Calculated properties

At the PBEsol level, Y2MgF8 (C2/m, no. 12) shows a softest optical mode frequency at q = 0 (negative if unstable) of 107.8 cm-1.

According to HSE06, VGeO4 (I-4, no. 82) (-1% uniaxial strain parallel to [001]) has a lattice constant a of 5.234 Å, a unit-cell parameter c of 8.053 Å, a D_calc of 2.824 g/cm3, an average nearest-neighbor distance of 1.748 Å, a minimum first-shell coordination distance d_min of Ge of 1.744 Å and a maximum first-shell bond length around germanium of 1.744 Å.